{"formula": "orthorhombic MnNiO2", "sg": "Cmmm, no. 65", "case": "at 8 GPa", "xc": "MN15-L", "remark": "doubtful", "net magnetic moment μ [Bohr magnetons per atom]": 0.75}
{"formula": "tetragonal NbVF6", "sg": "I4/mmm, no. 139", "case": "-0.5% uniaxial strain along [110]", "xc": "PBEsol+SOC", "net magnetic moment μ [Bohr magnetons per atom]": 0.00}